First-principles data

[rev-vdW-DF2] Ag2 Mg1 Sn1 in P4/mmm, tetragonal: calculated energy gap = 0.00 eV